Q: What does r2SCAN+rVV10 give for 6-layer MoS2 stacked AbA BcB AbA CaC BcB CaC from bottom to top (sites labeled bottom to top, uppercase for anions and lowercase for cations) (remark: not checked against measurements)?
A: The proportion of the conduction-band-edge state localised in layer 5 from the bottom is 100 % and the proportion of the conduction-band-edge state localised in layer 6 from the bottom is 0.00 %.

Q: What does rev-vdW-DF2 with spin-orbit coupling give for 6-layer WSe2 with stacking order AbA-CaC-AbA-BcB-CaC-AbA (sites labeled bottom to top, uppercase for anions and lowercase for cations) (remark: not checked against measurements)?
A: The proportion of the conduction-band-edge state localised in layer 5 from the bottom is 3 % and the proportion of the conduction-band-edge state localised in layer 6 from the bottom is 0.00 %.